crystal, space group, method, remark, formation energy [eV/atom]
GdNiO3, "R-3c, rhombohedral", HSE06, -, -2.30
PtSe4Y5, "I4/mmm, tetragonal", GGA-PBEsol, -, -1.71
Cu2Mg4Y, "R-3m, rhombohedral", HSE06, doubtful: it includes the strain energy of another functional's geometry, -0.11
Cs2K2Na4TeSe3, Pm, r²SCAN, -, -1.27
Cs3K3SSe3Te2, "R3, rhombohedral", HSE06, -, -1.02
Ca2Ga2LaZn2, "R-3m, rhombohedral", r²SCAN, -, -0.48
CN2Nb3, "P21, monoclinic", r²SCAN, -, -1.09
O8SnZr3, "Immm, orthorhombic", vdW-DF-C09, doubtful: it includes the strain energy of another functional's geometry, -3.14
As4BGa4Sb, "R3m, rhombohedral", BEEF-vdW, doubtful: it includes the strain energy of another functional's geometry, -0.06
AgBiCuO4, "P-1, triclinic", r²SCAN, doubtful, -0.74
B2C2FeMn3, "Pm, monoclinic", r2SCAN+rVV10, -, -0.06
Cl6InRbSn, "P312, trigonal", HSE06, -, -1.39